Calculated properties

With r²SCAN+rVV10, we obtain for W2SeS3 (Pm, No. 6) an elastic constant C44 of 14.9 GPa, an elastic constant C55 of 15.1 GPa, an elastic constant C66 of 93.2 GPa, an elastic constant C15 of 3.8 GPa, an elastic constant C25 of -3.7 GPa and an elastic constant C35 of 0.1 GPa.
With r2SCAN, we obtain for Ru5Nb (Cmmm, No. 65) a modulus of rigidity (G) of 138 GPa, a modulus of elasticity of 357 GPa, a transverse contraction ratio of 0.30, a density of 11.6 g/cm³, a bulk modulus (K) of 293 GPa and an A^U of 0.40.
Calculations on NaCu2NpCl8 (P-1) with HSE06 yield a calculated direct gap E_g^dir of 1.01 eV.
With r2SCAN, we obtain for YNi6Ga4 (P-6m2) an unscreened Drude plasma frequency ħω_p of 3.57 eV, a minimum unscreened ħω_p over polarizations of 3.47 eV, a lowest plasmon energy ħω_pl of 16.06 eV, a plasmonic FOM (−Re ε/Im ε) at 633 nm of 0.39, a solar absorptance at zero transmittance of 40 % and a T_lum (film thickness 10 nm) of 31 %.